Calculated properties

A native Zr interstitial in monoclinic zirconium dioxide (charge -1, spin 1/2, about C1 symmetry, nucleus: Zr with 7 O at 2.14 to 2.31 Å and 1 Zr at 2.67 Å, with the most spin) was studied in r2SCAN on HSE06 geometries (remark: hardly checked against measurements for such a metal; the orbital term is left out, and may be large; the isotropic part lacks core polarization; in a test radical the isotropic part was over 25% off the all-electron value), where its axial ⁹¹Zr hyperfine coupling b (A∥ = a + 2b) equals -13.7 MHz.
Within LC-ωPBE-D3(BJ)/SMD//B3LYP-D4, Al-O bond breaking by HF(aq) in Al<sub>2</sub>O<sub>3</sub> modeled as an AlF<sub>2</sub>(H<sub>2</sub>O)-OAl(OH)<sub>2</sub>(H<sub>2</sub>O) cluster (explicit solvation by 3 further H2O, 1 mol dm⁻³ etchant, mechanism in which the metal first coordinates the new ligand) (remark: this method missed its lab check; the metal has fewer neighbors than in many solids, so may react far more easily than its film; the metal may hold too few waters; ωB97M-V's barriers on metals are below measured ones; forms with a further bridge, which can be much lower, were left out) is found to have a Gibbs energy barrier at 25 °C (largest rise from the reactants or any minimum reached first) of 29.7 kJ/mol and a log10 of the Eyring rate per bond in s⁻¹ (25 °C, 1 mol/L of etchant) of 7.6.
the reaction Mo(HCl)(NH2)* → Mo(NH2)* + HCl* on Mo/N-terminated β-Mo2N(001) was studied in r2SCAN+rVV10//rev-vdW-DF2 (remark: the same calculation in rev-vdW-DF2 missed its lab check; only an estimate, as no saddle converged; further bonds break past the saddle), where its activation barrier from the adsorbed reactant equals 0.43 eV.
Within DFT-PBEsol, the band of the Hf-O stretch of O bonded to two Al and Hf (mixed with the skeletal bend at Al bonded to six O; Al-O stretch of O bonded to two Al and Hf; one mode per cell) at the reacting site after the step O-HfCl3* + H2O → O-HfCl2(OH)* + HCl (earlier: HfCl4 binds at O-H and loses Cl as HCl) on hydroxylated α-Al<sub>2</sub>O<sub>3</sub>(0001) slab bearing 15.3 bridging OH per square nanometer of surface (1.4 nm² surface cell) (remark: not checked against measurements; the product may have lower forms) is found to have an infrared intensity (per cell, field normal to the surface) of 100 km/mol.
Within DD-RSH-CAM + a hydrogenic model with r2SCAN's band mass, Si on In's site in ZnInGaO4 [R3m] (remark: the host's gap may be too wide; this method missed its lab check) is found to have a transition level above valence band (+1/0) of 4.44 eV and a transition level below conduction band (+1/0) of 0.03 eV.
Within DFT (LDA), anatase TiO2 with 1 In for Ti and 1 Sb for Ti in 8 formula units (lowest arrangement found, stress-free, space group P1, the ideal anatase cell's axes a ≤ b) (remark: not checked against measurements; the cell is polar, so this may be a frozen ferroelectric's response; includes local shifts around the defects) is found to have an ionic polarization from formal charges of 2.4 μC/cm².
Within DFT-PBEsol, vacancy-mediated Ti diffusion on the Rh sublattice in Rh (rhodium metal) (path: the lowest for long-range travel) (remark: a rival form or path lies close; this method missed its lab check) is found to have a lowest principal value of the saddle's elastic dipole less the ground state's orientation average (positive if it expands the crystal) of 0.2 eV, a middle principal value of the saddle's elastic dipole less the ground state's orientation average (positive if it expands the crystal) of 0.9 eV and a highest principal value of the saddle's elastic dipole less the ground state's orientation average (positive if it expands the crystal) of 12.4 eV.
Within transition-state theory on r2SCAN+rVV10, H2 adsorbed on amorphous Ta2O5 with 4.7 OH per nm², carrying the product of O-H* + MoO2Cl2 → O-MoO2Cl* + HCl (1.27 nm² cell, gas at 10 Pa) (remark: not checked against measurements; one patch of a glass that a learned potential made; the precursor's own reaction is doubtful; the reference surface relaxed to a lower form; the slab has a lower form) is found to have a log10 of the equilibrium fractional coverage by the intact molecule, ignoring reactions (250 °C) of -7.9.
Within ωB97M-V//ωB97X-D3(BJ), the gas-phase dissociative ionization e⁻ + SiHF2I → SiHFI⁺ + F + 2 e⁻ (remark: not checked against measurements) is found to have a thermochemical threshold energy at 0 K of 14.34 eV.
A Zn atom (bonded to 4 O; 3.25 Å from the defect) at an O vacancy (charge +2; the missing O was bonded to 4 In; nearest metals In at 2.3 Å, In at 2.5 Å, In at 2.6 Å, In at 2.7 Å and Zn at 3.2 Å) in amorphous InZnO_x (In/Zn = 5/1) was studied in DFT-r2SCAN (remark: not checked against measurements; a learned potential made the glass; without the cell's charged background, about 0.2 eV higher per unit of positive charge; with the core hole its sign may differ), where its initial-state Zn 1s binding-energy shift (relative to its element's mean in the defect-free film) equals 0.10 eV and its initial-state Zn 1s binding-energy shift (relative to the same atom without the defect) equals -0.16 eV.
Within ωB97M-V/SMD//B3LYP-D4, the wet-etch step in which aqueous F⁻ breaks the Nb-O bond of the Nb2O5 cluster model NbO(OH)2-ONbO(OH)2 (3 additional explicit H₂O, etchant at 1 mol L⁻¹, path starting with binding of the new group at the metal center) (remark: this method missed its lab check; includes the metal's uptake of water; the metal may hold too few waters; forms with a further bridge, which can be much lower, were left out) is found to have an electronic energy of the reactant complex relative to the separated reactants of -83.5 kJ/mol, an electronic energy of the first transition state relative to the separated reactants (Nb-F forms) of -81.6 kJ/mol, an electronic energy of the intermediate relative to the separated reactants (with the bond whole and a new group other than water on the metal) of -125.9 kJ/mol, an electronic energy of the second transition state relative to the separated reactants (Nb-O breaks) of -77.9 kJ/mol and an electronic energy of the product complex relative to the separated reactants of -85.4 kJ/mol.
the reaction Al(Me-amd)(CH3)2* → Al(CH3)2* + Me-amd* on Al-terminated θ-CuAl2(001) (Me-amd: N,N'-dimethylacetamidinate) was studied in rev-vdW-DF2 (remark: this method missed its lab check), where its activation barrier from the adsorbed reactant equals 0.58 eV and its energy of the transition state relative to the gas-phase reactant equals -1.19 eV.
Within HSE06 on r2SCAN+rVV10 geometries, a 5-layer stack of MoS2 in AbA BcB CbC BaB AbA stacking (sites labeled bottom to top, uppercase for anions and lowercase for cations) (remark: not checked against measurements) is found to have a calculated band gap of 1.48 eV.
Within rev-vdW-DF2, NO on O-precovered Ir(111) (9.7 O/nm²) (supercell area of 1.03 nm²) (remark: the layer rearranges into a higher form than its reference, and a lower one may exist; the search may have missed a lower arrangement of the layer) is found to have a shortest bond from adsorbate N to surface Ir of 1.78 Å and a N-O bond length within the adsorbate of 1.15 Å.
the gas-phase silylation SiH2Cl2 + SiH2Cl2 → SiHCl2SiHCl2 + H2 was studied in ωB97X-D3(BJ), where its Si-Si distance (new bond in the first product) equals 2.32 Å, its Si-Si Mayer bond order (new bond in the first product) equals 0.90, its Hirshfeld charge on the Si at the reaction site in the first product equals 0.26 e, its H-H distance (new bond in the second product) equals 0.76 Å and its H-H Mayer bond order (new bond in the second product) equals 1.00.
Within rev-vdW-DF2//r2SCAN+rVV10, the reaction GeH3* → GeH2* + H* (decomposition of an adsorbed fragment; the group's H moves to a surface Si atom that is three or more bonds from its site, and its Ge atom bonds to a surface Si atom that is two bonds from its site) at the two atoms of one dimer (Si-GeH3 and Si-H) on otherwise clean silicon (001)-(2×1) surface (2.36 nm² supercell) (remark: r2SCAN+rVV10 missed its lab check on barriers; a lower path may exist; its electronic state is in doubt; the path was followed in a higher electronic state) is found to have an activation barrier of 0.78 eV and a reverse barrier of 1.29 eV.
Within DFT-HSE06, MgAgSb (magnesium silver antimonide) [F-43m] (cell and coordinates from the r²SCAN meta-GGA) (remark: without dispersion, so weakly bound layers or chains may lie too far apart) is found to have a product ρλ of resistivity and mean free path (constant mean free path) of 52.7 ×10⁻¹⁶ Ω m².
Within HSE06 (partly with r2SCAN force constants) + T-matrix and Boltzmann transport, Co replacing C in 3C-silicon carbide [F-43m] (charge state +1, Co relaxed off-center, resembling an interstitial–vacancy pair, free-carrier scattering neglected) (remark: the same calculation in r2SCAN missed its lab check on dopants that give free carriers; the defect's scattering is probably a little low; may not be converged in the phonon mesh; from a small supercell, whose images affect the defect strongly; rough, as a distortion around the defect is nearly unstable) is found to have a lattice thermal conductivity at 300 K (1e17 defects/cm³) of 538 W/(m K), a lattice thermal conductivity at 300 K (1e18 defects/cm³) of 515 W/(m K), a lattice thermal conductivity at 300 K (1e19 defects/cm³) of 387 W/(m K) and a lattice thermal conductivity at 300 K (1e20 defects/cm³) of 158 W/(m K).
Within scalar-relativistic r2SCAN, the boron–magnesium neutral-atom pair in isolation (lowest state found, E(AB) − E(A) − E(B)) (remark: not checked against measurements) is found to have an interaction energy (2.2 Å apart) of -0.828 eV.
Within ωB97X-D3(BJ), gaseous CoOI2⁺ (quintet, rearranged, cation of: diiodooxocobalt) is found to have a harmonic wavenumber (mode 1 of 6 in ascending order) of 108 cm-1, a harmonic wavenumber (mode 2 of 6 in ascending order) of 113 cm-1, a harmonic wavenumber (mode 3 of 6 in ascending order) of 161 cm-1, a harmonic wavenumber (mode 4 of 6 in ascending order) of 242 cm-1, a harmonic wavenumber (mode 5 of 6 in ascending order) of 537 cm-1 and a harmonic wavenumber (mode 6 of 6 in ascending order) of 704 cm-1.
Within r2SCAN with half a core hole, a random O atom in amorphous In-Ga-Zn oxide (In:Ga:Zn = 1:3:2) (defect-free) (remark: such values missed their lab check; a learned potential made the glass) is found to have an onset of the O K-edge absorption (where the cross-section reaches 0.25 Mb, with 1 eV broadening, calibrated to ZnO's measured peak, mean over the 3 sites where it's bonded to 2 In and 1 Ga) of 531.37 eV, an onset of the O K-edge absorption (where the cross-section reaches 0.25 Mb, with 1 eV broadening, calibrated to ZnO's measured peak, mean over the 3 sites where it's bonded to 1 In, 1 Ga and 1 Zn) of 531.85 eV, a centroid of the O K-edge absorption (over 528 to 548 eV, with 1 eV broadening, calibrated to ZnO's measured peak, mean over 32 sites) of 539.02 eV, a centroid of the O K-edge absorption (over 528 to 548 eV, with 1 eV broadening, calibrated to ZnO's measured peak, lowest of 32 sites) of 538.43 eV, a centroid of the O K-edge absorption (over 528 to 548 eV, with 1 eV broadening, calibrated to ZnO's measured peak, highest of 32 sites) of 539.71 eV and a scatter (1σ) of the centroid of the O K-edge absorption (over 32 sites) of 0.32 eV.
The etch reaction CoCl2(s) + THF(g) → CoCl2(THF)(g) of CoCl<sub>2</sub> (bulk) [R-3m] was studied in r2SCAN+rVV10, where its overall reaction energy per atom removed equals 1.25 eV.
the aqueous reaction H3PO4 + SiF2(OH)2 → H2O + SiF2(OH)(OP(O)(OH)2) (undissociated molecules at 1 mol/L in pure water, no explicit solvent) was studied in LC-ωPBE-D3(BJ)/SMD//B3LYP-D4 (remark: checked against only a few measurements), where its Gibbs energy of reaction at 25 °C equals 19.9 kJ/mol.
A surface Ti atom (bonded to H and 8 Si, and to C and Pt of the adsorbate; level with the adsorbate-free surface's top heavy atom) beside reacted Pt(MeCp)Me3 (split into C3H9Pt (on Si and Ti) and C6H7 (on Ti)) on bare C54-TiSi2(001) (coverage 0.64 per nm²) was studied in RPBE ΔSCF on r2SCAN+rVV10 geometries (remark: its lab check passed, but had no case like this; the thin slab distorts; the surface is metastable, as it has a lower form; other products may be lower), where its core-level Ti 2p3/2 binding-energy shift (relative to the substrate's own line) equals 0.55 eV.